Relaxed structures from a DFT study of O2 adsorbed on Ir(211) precovered with 1.6 hfac per nm²

They can include metastable forms and reference structures, such as a clean host or a free molecule. Learned potentials proposed many of the starting structures, and made any amorphous part.

A slab (C15F18H3Ir120O8), relaxed in rev-vdW-DF2 with the first 60 atoms held:
164
Lattice="13.643 0 0 -2.7286 13.3674 0 0 0 27.5" pbc="T T F"
Ir 6.822 0 6
Ir -0.273 1.337 6
Ir 6.276 2.674 6
Ir -0.819 4.01 6
Ir 5.73 5.347 6
Ir -1.364 6.684 6
Ir 5.184 8.02 6
Ir -1.91 9.357 6
Ir 4.639 10.694 6
Ir -2.456 12.031 6
Ir 2.183 0.446 6.788
Ir 8.732 1.782 6.788
Ir 1.637 3.119 6.788
Ir 8.186 4.456 6.788
Ir 1.091 5.792 6.788
Ir 7.64 7.129 6.788
Ir 0.546 8.466 6.788
Ir 7.094 9.803 6.788
Ir 0 11.139 6.788
Ir 6.549 12.476 6.788
Ir 11.187 0.891 7.575
Ir 4.093 2.228 7.575
Ir 10.642 3.565 7.575
Ir 3.547 4.901 7.575
Ir 10.096 6.238 7.575
Ir 3.002 7.575 7.575
Ir 9.55 8.912 7.575
Ir 2.456 10.248 7.575
Ir 9.004 11.585 7.575
Ir 1.91 12.922 7.575
Ir 0 0 8.363
Ir 6.549 1.337 8.363
Ir -0.546 2.674 8.363
Ir 6.003 4.01 8.363
Ir -1.091 5.347 8.363
Ir 5.457 6.684 8.363
Ir -1.637 8.02 8.363
Ir 4.912 9.357 8.363
Ir -2.183 10.694 8.363
Ir 4.366 12.031 8.363
Ir 9.004 0.446 9.151
Ir 1.91 1.782 9.151
Ir 8.459 3.119 9.151
Ir 1.364 4.456 9.151
Ir 7.913 5.792 9.151
Ir 0.819 7.129 9.151
Ir 7.367 8.466 9.151
Ir 0.273 9.803 9.151
Ir 6.822 11.139 9.151
Ir -0.273 12.476 9.151
Ir 4.366 0.891 9.938
Ir 10.914 2.228 9.938
Ir 3.82 3.565 9.938
Ir 10.369 4.901 9.938
Ir 3.274 6.238 9.938
Ir 9.823 7.575 9.938
Ir 2.729 8.912 9.938
Ir 9.277 10.248 9.938
Ir 2.183 11.585 9.938
Ir 8.732 12.922 9.938
Ir 13.344 1.332 10.72
Ir 6.254 2.668 10.71
Ir 12.792 4.003 10.72
Ir 5.693 5.343 10.72
Ir 12.251 6.676 10.717
Ir 5.159 8.012 10.717
Ir 11.709 9.349 10.714
Ir 4.612 10.688 10.71
Ir 11.152 12.025 10.716
Ir 4.057 13.361 10.718
Ir 7.075 9.797 11.445
Ir 2.153 0.437 11.465
Ir 8.705 1.782 11.463
Ir 1.611 3.113 11.461
Ir 8.147 4.45 11.461
Ir 1.062 5.787 11.456
Ir 7.616 7.119 11.454
Ir 0.527 8.458 11.453
Ir -0.033 11.132 11.456
Ir 6.516 12.47 11.466
Ir 4.106 2.234 12.243
Ir 11.194 0.907 12.289
Ir 10.637 3.569 12.335
Ir 3.546 4.914 12.324
Ir 10.101 6.231 12.303
Ir 3.01 7.575 12.301
Ir 9.556 8.915 12.265
Ir 2.462 10.25 12.268
Ir 9.019 11.585 12.32
Ir 1.919 12.919 12.326
Ir 6.549 1.336 13.129
Ir -0.531 2.681 13.117
Ir 5.985 4.001 13.118
Ir -1.091 5.346 13.119
Ir 5.472 6.694 13.142
Ir -1.621 8.024 13.123
Ir 4.925 9.369 13.109
Ir -2.179 10.699 13.11
Ir 4.374 12.027 13.107
Ir -2.72 13.364 13.125
Ir 8.963 0.438 13.763
Ir 1.879 1.776 13.782
Ir 8.417 3.119 13.781
Ir 1.355 4.454 13.781
Ir 7.863 5.763 13.767
Ir 0.771 7.1 13.763
Ir 7.321 8.466 13.755
Ir 0.23 9.803 13.759
Ir 6.838 11.134 13.774
Ir -0.253 12.472 13.79
Ir 4.282 0.89 14.593
Ir 10.847 2.218 14.611
Ir 3.737 3.542 14.585
Ir 10.293 4.895 14.553
Ir 3.204 6.237 14.553
Ir 9.749 7.565 14.554
Ir 2.67 8.901 14.558
Ir 9.19 10.208 14.568
Ir 2.1 11.54 14.572
Ir 8.678 12.911 14.553
O 4.665 1.626 16.325
O 4.375 3.035 16.327
O 0.1 1.214 16.38
C 10.229 8.475 16.403
C 3.206 9.801 16.397
O 9.806 9.762 16.422
O 2.789 11.092 16.403
F 5.466 10.57 16.524
O 8.416 13.289 16.486
C 10.705 1.195 16.564
C 11.606 2.331 16.622
O 10.081 5.146 16.604
O 2.979 6.452 16.605
C 9.207 7.402 16.596
C 2.179 8.742 16.62
F -1.183 9.289 16.622
C 13.073 2.167 16.732
F 8.456 0.422 16.785
F -0.164 4.545 16.81
F 12.169 7.129 16.84
H 8.242 7.816 16.92
F 5.124 8.432 16.861
H 1.226 9.17 16.952
C 4.597 9.673 17.029
H 11.205 3.219 17.12
C 11.604 8.34 17.062
C 9.499 6.102 17.177
C 2.443 7.424 17.189
C 9.364 1.28 17.308
F 8.829 2.521 17.281
C 0.134 3.37 17.437
F 1.461 3.225 17.451
F 11.485 8.492 18.402
F 4.511 9.901 18.359
F 7.668 5.371 18.465
F 9.546 0.938 18.604
C 8.953 5.791 18.584
C 1.992 7.157 18.642
F -0.307 3.472 18.715
F 1.95 5.85 18.918
F 0.762 7.683 18.852
F 9.665 4.83 19.188
F 8.961 6.893 19.359
F 2.852 7.753 19.497

A slab (C15F18H3Ir120O8), relaxed in rev-vdW-DF2 with the first 60 atoms held:
164
Lattice="13.643 0 0 -2.7286 13.3674 0 0 0 27.5" pbc="T T F"
Ir 6.822 0 6
Ir -0.273 1.337 6
Ir 6.276 2.674 6
Ir -0.819 4.01 6
Ir 5.73 5.347 6
Ir -1.364 6.684 6
Ir 5.184 8.02 6
Ir -1.91 9.357 6
Ir 4.639 10.694 6
Ir -2.456 12.031 6
Ir 2.183 0.446 6.788
Ir 8.732 1.782 6.788
Ir 1.637 3.119 6.788
Ir 8.186 4.456 6.788
Ir 1.091 5.792 6.788
Ir 7.64 7.129 6.788
Ir 0.546 8.466 6.788
Ir 7.094 9.803 6.788
Ir 0 11.139 6.788
Ir 6.549 12.476 6.788
Ir 11.187 0.891 7.575
Ir 4.093 2.228 7.575
Ir 10.642 3.565 7.575
Ir 3.547 4.901 7.575
Ir 10.096 6.238 7.575
Ir 3.002 7.575 7.575
Ir 9.55 8.912 7.575
Ir 2.456 10.248 7.575
Ir 9.004 11.585 7.575
Ir 1.91 12.922 7.575
Ir 0 0 8.363
Ir 6.549 1.337 8.363
Ir -0.546 2.674 8.363
Ir 6.003 4.01 8.363
Ir -1.091 5.347 8.363
Ir 5.457 6.684 8.363
Ir -1.637 8.02 8.363
Ir 4.912 9.357 8.363
Ir -2.183 10.694 8.363
Ir 4.366 12.031 8.363
Ir 9.004 0.446 9.151
Ir 1.91 1.782 9.151
Ir 8.459 3.119 9.151
Ir 1.364 4.456 9.151
Ir 7.913 5.792 9.151
Ir 0.819 7.129 9.151
Ir 7.367 8.466 9.151
Ir 0.273 9.803 9.151
Ir 6.822 11.139 9.151
Ir -0.273 12.476 9.151
Ir 4.366 0.891 9.938
Ir 10.914 2.228 9.938
Ir 3.82 3.565 9.938
Ir 10.369 4.901 9.938
Ir 3.274 6.238 9.938
Ir 9.823 7.575 9.938
Ir 2.729 8.912 9.938
Ir 9.277 10.248 9.938
Ir 2.183 11.585 9.938
Ir 8.732 12.922 9.938
Ir 13.345 1.332 10.72
Ir 6.254 2.668 10.71
Ir 12.792 4.003 10.72
Ir 5.694 5.343 10.72
Ir 12.251 6.676 10.717
Ir 5.159 8.012 10.717
Ir 11.709 9.349 10.714
Ir 4.612 10.688 10.71
Ir 11.152 12.025 10.716
Ir 4.057 13.361 10.719
Ir 7.075 9.797 11.445
Ir 2.153 0.437 11.465
Ir 8.705 1.781 11.463
Ir 1.611 3.113 11.461
Ir 8.147 4.45 11.461
Ir 1.062 5.787 11.456
Ir 7.616 7.119 11.454
Ir 0.527 8.458 11.453
Ir -0.033 11.132 11.456
Ir 6.516 12.47 11.466
Ir 4.106 2.234 12.242
Ir 11.194 0.907 12.289
Ir 10.638 3.569 12.335
Ir 3.546 4.914 12.324
Ir 10.101 6.231 12.303
Ir 3.01 7.575 12.301
Ir 9.556 8.915 12.265
Ir 2.462 10.25 12.268
Ir 9.019 11.585 12.321
Ir 1.92 12.919 12.326
Ir 6.549 1.336 13.129
Ir -0.531 2.681 13.117
Ir 5.985 4.001 13.118
Ir -1.091 5.346 13.119
Ir 5.472 6.694 13.142
Ir -1.621 8.025 13.123
Ir 4.925 9.369 13.11
Ir -2.179 10.699 13.11
Ir 4.374 12.027 13.108
Ir -2.72 13.364 13.125
Ir 8.963 0.438 13.763
Ir 1.879 1.776 13.781
Ir 8.418 3.119 13.781
Ir 1.355 4.453 13.781
Ir 7.863 5.763 13.767
Ir 0.771 7.1 13.763
Ir 7.321 8.466 13.755
Ir 0.229 9.802 13.759
Ir 6.838 11.134 13.773
Ir -0.253 12.472 13.79
Ir 4.283 0.891 14.592
Ir 10.847 2.218 14.611
Ir 3.738 3.542 14.585
Ir 10.293 4.895 14.553
Ir 3.205 6.236 14.553
Ir 9.748 7.566 14.553
Ir 2.669 8.901 14.559
Ir 9.19 10.208 14.568
Ir 2.099 11.539 14.573
Ir 8.678 12.911 14.553
O 4.668 1.627 16.325
O 4.377 3.035 16.327
O 0.095 1.205 16.388
C 10.229 8.474 16.402
C 3.204 9.802 16.399
O 9.808 9.761 16.421
O 2.785 11.092 16.404
F 5.462 10.573 16.523
O 8.408 13.29 16.486
C 10.701 1.197 16.565
C 11.604 2.331 16.623
O 10.08 5.147 16.604
O 2.981 6.451 16.603
C 9.204 7.403 16.596
C 2.179 8.74 16.621
F -1.186 9.292 16.633
C 13.071 2.162 16.735
F 8.45 0.428 16.786
F -0.17 4.54 16.817
F 12.173 7.129 16.823
H 8.241 7.82 16.921
F 5.123 8.436 16.866
H 1.224 9.165 16.954
C 4.595 9.677 17.031
H 11.206 3.22 17.12
C 11.604 8.335 17.06
C 9.494 6.102 17.175
C 2.446 7.422 17.189
C 9.36 1.286 17.307
F 8.827 2.528 17.277
F 1.463 3.224 17.439
C 0.136 3.365 17.437
F 7.673 5.316 18.447
F 11.484 8.47 18.402
F 4.51 9.908 18.361
F 9.54 0.947 18.604
C 8.94 5.784 18.577
C 1.996 7.151 18.643
F -0.295 3.461 18.719
F 0.754 7.65 18.846
F 1.982 5.844 18.924
F 9.679 4.854 19.198
F 8.898 6.892 19.343
F 2.839 7.769 19.5

A slab (C15F18H3Ir120O8), relaxed in rev-vdW-DF2 with the first 60 atoms held:
164
Lattice="13.643 0 0 -2.7286 13.3674 0 0 0 27.5" pbc="T T F"
Ir 6.822 0 6
Ir -0.273 1.337 6
Ir 6.276 2.674 6
Ir -0.819 4.01 6
Ir 5.73 5.347 6
Ir -1.364 6.684 6
Ir 5.184 8.02 6
Ir -1.91 9.357 6
Ir 4.639 10.694 6
Ir -2.456 12.031 6
Ir 2.183 0.446 6.788
Ir 8.732 1.782 6.788
Ir 1.637 3.119 6.788
Ir 8.186 4.456 6.788
Ir 1.091 5.792 6.788
Ir 7.64 7.129 6.788
Ir 0.546 8.466 6.788
Ir 7.094 9.803 6.788
Ir 0 11.139 6.788
Ir 6.549 12.476 6.788
Ir 11.187 0.891 7.575
Ir 4.093 2.228 7.575
Ir 10.642 3.565 7.575
Ir 3.547 4.901 7.575
Ir 10.096 6.238 7.575
Ir 3.002 7.575 7.575
Ir 9.55 8.912 7.575
Ir 2.456 10.248 7.575
Ir 9.004 11.585 7.575
Ir 1.91 12.922 7.575
Ir 0 0 8.363
Ir 6.549 1.337 8.363
Ir -0.546 2.674 8.363
Ir 6.003 4.01 8.363
Ir -1.091 5.347 8.363
Ir 5.457 6.684 8.363
Ir -1.637 8.02 8.363
Ir 4.912 9.357 8.363
Ir -2.183 10.694 8.363
Ir 4.366 12.031 8.363
Ir 9.004 0.446 9.151
Ir 1.91 1.782 9.151
Ir 8.459 3.119 9.151
Ir 1.364 4.456 9.151
Ir 7.913 5.792 9.151
Ir 0.819 7.129 9.151
Ir 7.367 8.466 9.151
Ir 0.273 9.803 9.151
Ir 6.822 11.139 9.151
Ir -0.273 12.476 9.151
Ir 4.366 0.891 9.938
Ir 10.914 2.228 9.938
Ir 3.82 3.565 9.938
Ir 10.369 4.901 9.938
Ir 3.274 6.238 9.938
Ir 9.823 7.575 9.938
Ir 2.729 8.912 9.938
Ir 9.277 10.248 9.938
Ir 2.183 11.585 9.938
Ir 8.732 12.922 9.938
Ir 13.345 1.328 10.717
Ir 6.25 2.664 10.712
Ir 12.797 4.002 10.714
Ir 5.692 5.34 10.716
Ir 12.245 6.676 10.713
Ir 5.164 8.016 10.711
Ir 11.705 9.356 10.718
Ir 4.603 10.69 10.718
Ir 11.152 12.026 10.723
Ir 4.063 13.361 10.715
Ir 1.616 3.114 11.45
Ir 2.156 0.435 11.459
Ir 8.714 1.774 11.453
Ir 8.156 4.449 11.453
Ir 1.06 5.783 11.459
Ir 7.611 7.123 11.461
Ir 0.519 8.461 11.459
Ir 7.063 9.801 11.462
Ir -0.028 11.135 11.456
Ir 6.519 12.473 11.456
Ir 3.018 7.582 12.239
Ir 11.197 0.889 12.305
Ir 4.096 2.23 12.269
Ir 10.65 3.563 12.265
Ir 3.56 4.901 12.323
Ir 10.11 6.244 12.335
Ir 9.558 8.922 12.281
Ir 2.454 10.268 12.322
Ir 8.996 11.586 12.338
Ir 1.912 12.924 12.306
Ir 0.016 0.006 13.147
Ir 6.567 1.344 13.119
Ir -0.533 2.681 13.102
Ir 6.006 4.012 13.103
Ir -1.069 5.348 13.117
Ir 5.459 6.676 13.122
Ir -1.63 8.02 13.094
Ir 4.903 9.354 13.123
Ir 11.449 10.688 13.117
Ir 4.362 12.033 13.124
Ir 7.326 8.451 13.74
Ir 8.96 0.42 13.769
Ir 1.865 1.782 13.76
Ir 8.421 3.12 13.756
Ir 1.387 4.454 13.781
Ir 7.936 5.784 13.775
Ir 0.793 7.126 13.77
Ir 0.261 9.798 13.775
Ir 6.763 11.149 13.776
Ir -0.322 12.445 13.769
Ir 4.309 0.88 14.568
Ir 10.86 2.219 14.559
Ir 3.731 3.522 14.568
Ir 10.29 4.853 14.568
Ir 3.194 6.243 14.59
Ir 9.765 7.547 14.62
Ir 2.641 8.886 14.579
Ir 9.15 10.238 14.61
Ir 2.11 11.581 14.557
Ir 8.666 12.914 14.555
O 11.36 8.225 16.03
O 3.542 6.973 16.334
O 3.239 8.379 16.337
C 4.813 1.816 16.409
O 4.352 3.09 16.425
C 11.418 3.146 16.38
O 10.982 4.429 16.4
O 8.743 7.893 16.352
F 7.048 2.662 16.477
F 0.005 3.99 16.542
C 8.673 9.231 16.489
C 3.841 0.708 16.628
C 10.414 2.067 16.622
C 11.14 9.314 16.61
C 9.894 10.037 16.622
O 1.968 11.809 16.615
O 8.582 13.188 16.616
F -0.25 1.826 16.764
F 6.33 9.006 16.817
F 6.78 0.521 16.862
H 2.864 1.082 16.964
C 6.214 1.741 17.018
H 9.463 2.473 16.99
C 12.818 3.034 16.997
C 10.765 0.782 17.211
F -0.184 9.286 17.19
H 9.851 10.97 17.19
F -1.211 11.221 17.172
C 1.466 12.783 17.221
C 7.431 9.61 17.306
F 7.203 10.941 17.326
C -1.345 9.893 17.447
F 6.156 2.002 18.344
F 12.733 3.18 18.343
F 7.594 9.204 18.588
F 9.089 0.04 18.7
C 10.359 0.512 18.674
C 1.198 12.557 18.727
F -1.625 9.771 18.761
F 1.107 11.257 19.029
F 0.051 13.171 19.098
F 8.437 12.974 19.248
F 10.392 1.646 19.401
F 2.209 13.091 19.448

A slab (C15F18H3Ir120O8), relaxed in rev-vdW-DF2 with the first 60 atoms held:
164
Lattice="13.643 0 0 -2.7286 13.3674 0 0 0 27.5" pbc="T T F"
Ir 6.822 0 6
Ir -0.273 1.337 6
Ir 6.276 2.674 6
Ir -0.819 4.01 6
Ir 5.73 5.347 6
Ir -1.364 6.684 6
Ir 5.184 8.02 6
Ir -1.91 9.357 6
Ir 4.639 10.694 6
Ir -2.456 12.031 6
Ir 2.183 0.446 6.788
Ir 8.732 1.782 6.788
Ir 1.637 3.119 6.788
Ir 8.186 4.456 6.788
Ir 1.091 5.792 6.788
Ir 7.64 7.129 6.788
Ir 0.546 8.466 6.788
Ir 7.094 9.803 6.788
Ir 0 11.139 6.788
Ir 6.549 12.476 6.788
Ir 11.187 0.891 7.575
Ir 4.093 2.228 7.575
Ir 10.642 3.565 7.575
Ir 3.547 4.901 7.575
Ir 10.096 6.238 7.575
Ir 3.002 7.575 7.575
Ir 9.55 8.912 7.575
Ir 2.456 10.248 7.575
Ir 9.004 11.585 7.575
Ir 1.91 12.922 7.575
Ir 0 0 8.363
Ir 6.549 1.337 8.363
Ir -0.546 2.674 8.363
Ir 6.003 4.01 8.363
Ir -1.091 5.347 8.363
Ir 5.457 6.684 8.363
Ir -1.637 8.02 8.363
Ir 4.912 9.357 8.363
Ir -2.183 10.694 8.363
Ir 4.366 12.031 8.363
Ir 9.004 0.446 9.151
Ir 1.91 1.782 9.151
Ir 8.459 3.119 9.151
Ir 1.364 4.456 9.151
Ir 7.913 5.792 9.151
Ir 0.819 7.129 9.151
Ir 7.367 8.466 9.151
Ir 0.273 9.803 9.151
Ir 6.822 11.139 9.151
Ir -0.273 12.476 9.151
Ir 4.366 0.891 9.938
Ir 10.914 2.228 9.938
Ir 3.82 3.565 9.938
Ir 10.369 4.901 9.938
Ir 3.274 6.238 9.938
Ir 9.823 7.575 9.938
Ir 2.729 8.912 9.938
Ir 9.277 10.248 9.938
Ir 2.183 11.585 9.938
Ir 8.732 12.922 9.938
Ir 13.345 1.329 10.717
Ir 6.251 2.661 10.713
Ir 12.8 4.003 10.715
Ir 5.704 5.342 10.712
Ir 12.245 6.682 10.722
Ir 5.151 8.011 10.721
Ir 11.708 9.348 10.721
Ir 4.619 10.687 10.707
Ir 11.154 12.026 10.714
Ir 4.058 13.36 10.722
Ir 8.706 1.772 11.45
Ir 8.164 4.453 11.444
Ir 2.155 0.438 11.457
Ir 1.618 3.112 11.453
Ir 1.056 5.786 11.456
Ir 7.609 7.128 11.485
Ir 0.528 8.458 11.457
Ir 7.061 9.782 11.491
Ir -0.035 11.131 11.462
Ir 6.515 12.467 11.457
Ir 2.473 10.255 12.244
Ir 11.193 0.895 12.297
Ir 4.101 2.225 12.297
Ir 10.644 3.574 12.269
Ir 3.552 4.902 12.267
Ir 10.111 6.25 12.331
Ir 3.011 7.572 12.328
Ir 9.549 8.919 12.284
Ir 9.006 11.607 12.315
Ir 1.907 12.93 12.323
Ir 0.002 0 13.12
Ir 6.561 1.336 13.143
Ir -0.531 2.681 13.126
Ir 6.004 4.003 13.103
Ir -1.093 5.355 13.109
Ir 5.466 6.674 13.106
Ir -1.606 8.023 13.129
Ir 4.898 9.359 13.108
Ir -2.17 10.703 13.117
Ir 4.358 12.017 13.121
Ir 8.954 0.414 13.76
Ir 1.859 1.753 13.76
Ir 8.408 3.112 13.753
Ir 1.318 4.459 13.758
Ir 7.907 5.74 13.764
Ir 0.84 7.124 13.793
Ir 7.336 8.461 13.841
Ir 0.249 9.8 13.773
Ir 6.817 11.145 13.778
Ir -0.281 12.471 13.783
Ir 3.749 3.55 14.549
Ir 9.233 10.259 14.543
Ir 8.663 12.926 14.55
Ir 4.292 0.886 14.553
Ir 10.838 2.215 14.557
Ir 10.274 4.851 14.566
Ir 3.2 6.193 14.575
Ir 9.767 7.556 14.598
Ir 2.646 8.909 14.597
Ir 2.104 11.562 14.589
O 6.876 8.305 15.95
O 3.02 9.639 16.331
O 2.732 11.056 16.333
C 11.271 3.117 16.427
C 4.291 4.421 16.387
O 3.921 5.723 16.399
O 9.67 9.89 16.448
O 10.819 4.396 16.451
C 10.055 8.595 16.466
O 4.014 1.102 16.596
C 10.273 2.022 16.591
C 3.222 3.394 16.603
F -0.151 3.962 16.634
F 6.568 5.126 16.592
C 9.064 7.499 16.599
O 8.412 13.123 16.6
F -1.314 9.255 16.719
F 6.171 2.991 16.841
C 7.66 7.851 16.8
F 13.229 1.803 16.89
H 9.291 2.414 16.893
H 2.286 3.858 16.935
C 5.66 4.225 17.046
C 12.646 3.01 17.089
F 11.859 7.154 17.113
C 10.557 0.711 17.166
C 3.442 2.071 17.16
H 9.409 6.66 17.215
C 11.391 8.416 17.202
C 7.093 7.764 18.24
F 5.763 7.669 18.252
F 8.641 0.108 18.39
F 12.526 3.185 18.427
F 5.553 4.404 18.384
F 2.184 0.603 18.548
F 11.224 8.701 18.517
C 9.96 0.397 18.551
C 2.904 1.739 18.568
F 7.617 6.712 18.904
F 7.46 8.896 18.886
F 2.121 2.73 19.043
F 7.831 12.723 19.132
F 10.051 1.469 19.367
F 3.94 1.574 19.417
